Compound; Space group; Theory; Heat of formation [eV per atom]
Br₂FNa; P4/mmm; PET-MAD-S 1.6 (machine-learned potential); -1.41